DFT results

Al5N4As in I-4
functional: DFT (r2SCAN)
VRH shear modulus G: 97.76 GPa
E_VRH: 245.3 GPa
second-order elastic constant C11: 268.8 GPa
second-order elastic constant C12: 95.70 GPa
second-order elastic constant C13: 128.6 GPa